{"formula": "the aqueous cleavage of the Si-Si bond of SiH(OH)2-SiH3 (a cluster model of silicon) by HF2⁻", "case": "3 further explicit waters, etchant at 1 mol/L, associative path", "xc": "PBE0-D3(BJ)/SMD//B3LYP-D4", "remark": "this method missed its lab check", "Gibbs free energy barrier at 25 °C (largest rise from the reactants or any preceding minimum) [kJ/mol]": 57.7, "log10 of the reaction rate per bond in 1/s from the Eyring equation at 25 °C with 1 M etchant": 2.7}
{"formula": "oxidation of the Si–Ge bond in the SiGe cluster model Si(OH)3-GeH3 by H2O2 in aqueous solution", "case": "3 further explicit waters, etchant at 1 mol/L, multistep oxidation", "xc": "r2SCAN-D4/SMD//B3LYP-D4", "remark": "this method missed its lab check; ωB97M-V's barriers for Ge and SiGe are far above those from measured etch rates", "Gibbs free energy barrier at 25 °C (largest rise from the reactants or any preceding minimum) [kJ/mol]": 56.0, "log10 of the reaction rate per bond in 1/s from the Eyring equation at 25 °C with 1 M etchant": 3.0}